With r2SCAN, we obtain for a Ga atom (bonded to 4 O; 3.22 Å from the defect) at an O vacancy holding one H (charge -1; as H on metal; the missing O was bonded to 2 In and 1 Ga; nearest metals Ga at 1.5 Å, In at 1.7 Å, In at 2.3 Å, Ga at 3.8 Å and In at 3.9 Å) in amorphous In-Ga-Zn oxide (In:Ga:Zn = 2:1:1) (remark: not checked against measurements; a learned potential made the glass; metals trap two of the electrons, and in HSE06 such forms are almost never as stable as charge +1; without the cell's charged background, about 0.2 eV higher per unit of positive charge; with the core hole its sign may differ) an initial-state Ga 1s binding energy relative to the average for gallium in the defect-free film of -0.23 eV and a Ga 1s binding energy shift in the initial-state approximation, relative to the same atom without the defect of -0.12 eV.